First-principles data

## hexagonal Al3IrHf2 [P6_3/mmc, hexagonal]
r2SCAN results
C11: 278 GPa
C12: 96.7 GPa
C13: 99.5 GPa
C33: 316 GPa
C44: 121 GPa

## monoclinic PaBa2Rb3S6 [C2/m, monoclinic]
r²SCAN+rVV10 results
Bader partial charge averaged over Rb sites: 0.80 e
Bader partial charge averaged over Ba sites: 1.47 e
Bader partial charge averaged over Pa sites: 2.37 e
Bader partial charge averaged over S sites: -1.29 e

## monoclinic C9H11NO5S [P2_1, monoclinic]
r²SCAN+rVV10 results
electron effective mass: 6.20 m_e

## trigonal ordered Mg0.8Cd0.2Se [P3m1, trigonal]
HSE06 results
calculated bandgap energy: 2.6 eV